DFT results

Formula & Symmetry & System & Functional & Remark & Result \\
\hline
Bi2K & I41/amd & at a (001) biaxial strain of +3.6% & r²SCAN & - & density of states N(E) averaged over approximately E_F ± 0.4 eV 0.447 states/eV per atom \\
TaSnSe4 & P-3m1 & - & PBE & - & density of states N(E) averaged over approximately E_F ± 0.4 eV 0.313 states/eV per atom \\
PtSeTe & P3m1 & Br on the Se site, 1 of 9 replaced & PBE & - & density of states N(E) averaged over approximately E_F ± 0.4 eV 0.347 states/eV per atom \\
LiBC5 & Amm2 & - & PBEsol & - & density of states N(E) averaged over approximately E_F ± 0.4 eV 0.024 states/eV per atom \\
beta1-AlCu3 & Fm-3m & neutral vacant Cu site (next to 4 Al and 4 Cu), supercell of 32 atoms & r2SCAN+D3(BJ)-ATM & - & density of states N(E) averaged over approximately E_F ± 0.4 eV 0.270 states/eV per atom \\
MoTiN & C2/c & S on the N site, 1 of 10 replaced & PBEsol & - & density of states N(E) averaged over approximately E_F ± 0.4 eV 0.557 states/eV per atom \\
Al3Ni2Co & P-3m1 & - & r²SCAN & - & density of states N(E) averaged over approximately E_F ± 0.4 eV 0.569 states/eV per atom \\
SnPt2Se6 & P-3m1 & - & PBE+D3(BJ) & doubtful: it relaxed to a cell whose proportions differ from the given one's by over 8% & density of states N(E) averaged over approximately E_F ± 0.4 eV 0.214 states/eV per atom \\
Sn6C5Ge & P3m1 & - & LDA & - & density of states N(E) averaged over approximately E_F ± 0.4 eV 0.189 states/eV per atom \\
Ga4As3N & P-43m & neutral Ga vacancy, 32-atom cell & AM05 & doubtful & density of states N(E) averaged over approximately E_F ± 0.4 eV 0.332 states/eV per atom \\
Ti2Pt6Si7Ge & Cm & middle pair & PBE & - & density of states N(E) averaged over approximately E_F ± 0.4 eV 0.505 states/eV per atom; pair interaction energy (negative = attractive) 0.078 eV \\
AlCu6Ir & P4/mmm & Au on the Ir site, 1 of 4 replaced & LDA & - & density of states N(E) averaged over approximately E_F ± 0.4 eV 0.361 states/eV per atom \\
NbTaTiC3 & P3m1 & vanadium on the Ta site, 1 of 4 replaced & LDA & - & density of states N(E) averaged over approximately E_F ± 0.4 eV 0.349 states/eV per atom \\
HfTiBN & R3m & neutral Ti vacancy, 28-atom cell & AM05 & - & density of states N(E) averaged over approximately E_F ± 0.4 eV 0.301 states/eV per atom \\
V2TiZrSi8 & C222 & - & r²SCAN & - & density of states N(E) averaged over approximately E_F ± 0.4 eV 0.317 states/eV per atom; formation energy referenced to the F222 phases of TiVSi4 and ZrVSi4 4.940 meV per atom \\
Chevrel-phase Mo6LaS8 & - & - & PBEsol & doubtful: the average over energy may be far from the value at the Fermi level itself, and can even change the other way & density of states N(E) averaged over approximately E_F ± 0.4 eV 0.296 states/eV per atom \\